Crystal	Symmetry	Case	experiment	Method	Remark	Maximum zone-center phonon frequency (no LO-TO splitting) [cm^-1]
Si2GeSn	P3m1, #156	-	-	GGA-PBE	without LO-TO splitting	440
TiO2-II	Pbcn	+0.8% uniaxial strain along [001]	unstrained TiO2 (rutile, P42/mnm): highest zone-centre phonon = 826 cm⁻¹ (single crystal, B2g mode)	GGA-PBE	without LO-TO splitting	782
Li2CoCl4	Cmmm, #65	-	-	r²SCAN	without LO-TO splitting	375
PdFe	P-6m2, #187	-	-	PET-OMat-S (machine-learned potential)	without LO-TO splitting	238
AsAlO3	R3m, #160	-	-	PBEsol+D3(BJ)	without LO-TO splitting	777
Pb3Zn2S4Se	R3m, #160	-	-	MACE-MPA-0 (machine-learned potential)	without LO-TO splitting	330
HfZr2TiSe8	P-4m2, #115	-	-	SevenNet-0 (machine-learned potential)	without LO-TO splitting	191
Pd3NiGe2Si2	Pm, #6	-	-	MACE-MPA-0 (machine-learned potential)	without LO-TO splitting	338